First-principles data

* RuAsO4 (I41md), at 600 K: DFT (r2SCAN) frequency below which heat is carried (50%) 97 cm-1, frequency below which heat is carried (90%) 282 cm-1
* MgTaNbO6 (P21212), at 600 K: DFT (r2SCAN) frequency below which heat is carried (50%) 59 cm-1, frequency below which heat is carried (90%) 222 cm-1
* tetragonal MgCdZn2S4 (I-42m), at a temperature of 300 K: DFT (r2SCAN) frequency below which heat is carried (50%) 40 cm-1, frequency below which heat is carried (90%) 88 cm-1
* BeP2 (C2/c), at 300 K: DFT (r2SCAN) frequency below which heat is carried (50%) 106 cm-1, frequency below which heat is carried (90%) 203 cm-1
* Al2S3 (Cc), at 300 K: DFT (r2SCAN) frequency below which heat is carried (50%) 59 cm-1, frequency below which heat is carried (90%) 150 cm-1
* wurtz-kesterite Cu2ZnSiS4, at a temperature of 600 K: DFT (r2SCAN) frequency below which heat is carried (50%) 42 cm-1, frequency below which heat is carried (90%) 62 cm-1
* orthorhombic inverse perovskite Ca3GeO (Pnma), at a temperature of 300 K: DFT (r2SCAN) frequency below which heat is carried (50%) 95 cm-1, frequency below which heat is carried (90%) 299 cm-1
* orthorhombic ZrGeTeSe3 (Cmc2_1), at a temperature of 600 K: r2SCAN+rVV10 frequency below which heat is carried (50%) 38 cm-1, frequency below which heat is carried (90%) 88 cm-1